At the B3LYP-D4/C-PCM with no outer waters level, the [Ru(NH2OH)2(H2O)4]3+ cation in aqueous media (octahedral, doublet, ligand bound by 1 O on N and 1 amine N, protonated at O on N and amine N; ligand, in any protonation state: hydroxylamine) shows a bond length from Ru to the ligand's O on N of 1.937 Å, a Ru–N coordination bond length for the ligand's amine group of 2.066 angstrom, a r_min(Ru–O_water) of 2.078 angstrom and a longest Ru–O(aqua) distance of 2.102 angstrom.